Calculated properties

| Compound | Symmetry | System | Method | Result |
|---|---|---|---|---|
| Na14Cd2O9 | P-3 | at 300 K | DFT-r2SCAN | lattice thermal conductivity 2.4 W/(m K); isotopically pure lattice thermal conductivity 2.4 W/(m K); lattice thermal conductivity in 100 nm grains 1.9 W/(m K); lattice thermal diffusivity 0.98 mm²/s; isochoric heat capacity 2.49 MJ/(m³ K); heat capacity weighted anharmonic linewidth percent of frequency 5.1 |
| Ba3NiNb2O9 | P-3m1 | - | r2SCAN+U and HSE06 | strongest infrared line 214 cm-1; strongest infrared line's intensity 5995 km/mol; total infrared intensity 19052 km/mol; highest polar longitudinal frequency 787 cm-1 |